Computed values

HSE06@PBE predicts that a nanosheet of HgPbBr4 (on the lattice of CdHgBr4) has an electron affinity (EA) of 4.3 eV. HSE06@PBE predicts that a nanosheet of molybdenum trichloride (MoCl3) (remark: not the ground state) has an electron affinity (EA) of 4.2 eV.